OFR2 run on MgScRhZn (space group F-43m), rhodium-site palladium, 1 of 8 replaced (remark: doubtful: it includes the strain energy of another functional's geometry) finished: ΔE_sub = -0.27 eV
r²SCAN run on MgPt7 (space group Fm-3m), platinum-site silver (next to 12 Pt), 1 of 28 replaced finished: DOS within ~0.4 eV of E_F = 0.961 states/eV per atom
HSE06 run on ScInGa2N4 (space group C2/m) finished: calculated direct gap E_g,dir = 3.126 eV
optB88-vdW run on alpha-OsP4 (space group P21/c), neutral Li interstitial, 30-atom cell finished: calculated largest spacing between adjacent energy levels near the Fermi level = 0.535 eV, calculated gap between the highest occupied and lowest unoccupied levels = 0.000 eV; vs experiment: undoped OsP4 (r, CdP4 type, P21/c): band gap = 0.4 eV (powder, 300 to 500 K, thermal gap, twice the resistivity activation energy, resistivity vs temperature)
mBEEF run on Y3CoAl3Si2 (space group P31m), neutral antisite cobalt on the silicon sublattice, supercell of 27 atoms finished: DOS within ~0.4 eV of E_F = 0.386 states/eV per atom
PBEsol run on Hf5Al11 (space group P4mm), aluminum-site zinc (site 2 of 7), 1 of 22 replaced finished: ΔE_sub = 0.07 eV
SevenNet-l3i5 (machine-learned potential) run on gallium monosulfide (GaS) (space group R-3m), sulfur-site germanium, 1 of 14 replaced (remark: doubtful: it includes the strain energy of another functional's geometry) finished: ΔE_sub = 2.55 eV
BEEF-vdW run on scheelite-type yttrium vanadate, oxygen-site hydrogen, 12.5% H doping finished: cell spin magnetic moment = 1 Bohr magnetons, largest single-site spin moment (m_max) = 0.894 Bohr magnetons
r2SCAN+D3(BJ) run on Ga8TeSe3S4 (space group Pm), neutral vacancy on the selenium sublattice (site 1 of 3), 32-atom cell, chemical potentials of the pure elements finished: formation energy = 3.33 eV
LAK run on Y2Pd3AgAl4 (space group P-4m2), neutral vacancy on the aluminum sublattice (site 2 of 3), 30-atom cell, chemical potentials of the pure elements (remark: doubtful: it includes the strain energy of another functional's geometry) finished: formation energy = 1.36 eV
MACE-MPA-0 (machine-learned potential) run on Sc3NiCu2 (space group Cmmm) finished: volume = 16.8 A^3/atom
r²SCAN run on Cs2MnI6 (space group Fm-3m) finished: elastic stiffness constant C11 = 12.57 GPa, elastic stiffness constant C12 = 10.13 GPa, elastic stiffness constant C44 = 7.35 GPa, largest single-site spin moment (m_max) = 3.714 Bohr magnetons
HSE06 run on HfCrAl6 (space group P4/mmm), neutral vacancy on the chromium sublattice, 32-atom cell, chemical potentials of the pure elements (remark: doubtful: it includes the strain energy of another functional's geometry) finished: formation energy = 1.76 eV
PET-OMat-S+D3(BJ) (machine-learned potential) run on Mg2Zn2S3Se (space group Pm), neutral vacancy on the sulfur sublattice (site 3 of 3), 32-atom cell, chemical potentials of the pure elements finished: formation energy = 3.93 eV
SevenNet-l3i5 (machine-learned potential) run on BaCaRh4In2 (space group P2/m) finished: energy of mixing ΔE_mix (reference states: BaRh2In and CaRh2In, both in space group R-3m) = 13.97 meV atom⁻¹
PBEsol run on Ru4Ir4Co, thin (100)-oriented layer, approximately 8 Å thick, indexed in the ordered unit cell, with Pt on the outermost Ir sites finished: WF = 4.86 eV
PET-OMAD-S (machine-learned potential) run on MgLaSc2Pd4 (space group R-3m) finished: formation energy from the elements = -0.79 eV/atom
vdW-DF3-opt2 run on Al4NPAs2 (space group Pmm2), neutral native aluminum interstitial, supercell of 32 atoms finished: DOS within ~0.4 eV of E_F = 0.131 states/eV per atom
r²SCAN run on A15 V3Sn (space group Pm-3n), tin-site germanium, 1 of 8 replaced finished: DOS within ~0.4 eV of E_F = 1.211 states/eV per atom
r2SCAN+SOC run on YSc2Al (space group P4/mmm) finished: DOS within ~0.4 eV of E_F = 1.191 states/eV per atom
PBEsol run on V3MoO6 (space group R3), oxygen-site chlorine (site 2 of 2), 1 of 24 replaced (remark: doubtful: it relaxed to a cell whose proportions differ from the given one's by over 8%) finished: DOS within ~0.4 eV of E_F = 0.483 states/eV per atom, electron spin polarization in an energy window around E_F = 16.80 %, cell spin magnetic moment = 9.267 Bohr magnetons, largest single-site spin moment (m_max) = 1.117 Bohr magnetons
SevenNet-l3i5 (machine-learned potential) run on Ta4Hf3VC6 (space group P1) finished: bulk elastic modulus = 222 GPa
HSE06 run on Pd6ZnIn5 (space group C2/m), Co substituting for Pd (next to 7 In, 6 Pd and 1 Zn), 1 in 12 finished: DOS within ~0.4 eV of E_F = 0.259 states/eV per atom, electron spin polarization in an energy window around E_F = -1.59 %, largest single-site spin moment (m_max) = 1.963 Bohr magnetons
SevenNet-0 (machine-learned potential) run on Sc6IrO12 (space group R-3), neutral hydrogen interstitial, 38-atom cell, chemical potentials of the pure elements finished: formation energy = -1.15 eV